{"compound": "S impurity at the bcc W Σ5 (210)[001] symmetric tilt GB", "system": "segregant areal density 1.11 nm^-2", "method": "PBEsol", "remark": "the same calculation in r2SCAN missed its lab check", "energy change on moving the solute from its most stable bulk W site to the most stable segregation site (negative if bound) [eV]": -3.15}